[PBE0-D3(BJ)] gas-phase reaction ZnCl(Me-amd) → Zn(Me-amd) + Cl, Me-amd: N,N'-dimethylacetamidinato: initial-state Zn-Cl bond length for the ligand that is lost = 2.107 Å, total WMBO to the leaving ligand = 0.46, relaxed bond force constant k_relaxed for the bond that dissociates = 230 N/m, q_Bader(LG), reactant (LG = leaving group) = -0.62 e, De (frozen fragment geometries) = 459 kJ/mol